Crystal & Space group & System & Theory & Remark & Result \\
\hline
LaIrGe & #198 & (001) face, 6.5 Å film & DFT (r2SCAN) & - & WF 3.45 eV \\
BaZn5 & Cmcm & La substituting for Ba, 1 in 4 & BEEF-vdW & - & substitutional energy -0.18 eV \\
TiPdZn2 & F-43m & Cu substituting for Pd, 1 in 8 & DFT-LDA & - & mean density of states in a window of roughly ±0.4 eV centred on E$_F$ 0.445 states/eV per atom \\
Mn$_5$FeCo$_6$ & #65 & - & hybrid DFT (HSE06) & doubtful: it includes the strain energy of another functional's geometry & enthalpy of formation -0.01 eV/atom \\
CoPtCu & #99 & (110) face, 5.7 Å film & WC & doubtful: it includes the strain energy of another functional's geometry & surface energy γ 2.48 J m-2 \\
BaPdCuGa & #160 & (11-20) face, 6.6 Å film & DFT (r2SCAN) & - & average nearest-neighbour interatomic distance 2.647 Å; film thickness measured between the outermost atomic centers 5.076 Å; minimum interatomic distance 2.450 Å \\
Pd$_2$AuCu$_3$ & #123 & - & DFT (PBEsol) & - & mean density of states in a window of roughly ±0.4 eV centred on E$_F$ 0.373 states/eV per atom \\
Ga$_7$As$_2$Sb$_5$ & #119 & - & DFT (r2SCAN) & - & lattice parameter a 4.252 Å; c-axis length 41.85 Å \\
Ta4NbMo2C7 & Cm & Mn substituting for Mo (site 1 of 2), 1 in 6 & hybrid DFT (HSE06) & - & substitutional energy 0.49 eV \\
VCoPt14 & P4/mmm & neutral B interstitial, 32-atom cell, from the pure elements & DFT (r2SCAN) & - & energy of formation -0.15 eV \\
Hf$_2$MnIr & #225 & Cu substitutional on Ir, 1 in 8 & MACE-MPA-0 (machine-learned potential) & - & substitutional energy 2.05 eV \\
stannite-type Cu$_2$HgSiTe$_4$ & - & Sn substitutional on Cu, 1 in 8 & DFT (r2SCAN) & - & substitutional energy 1.84 eV \\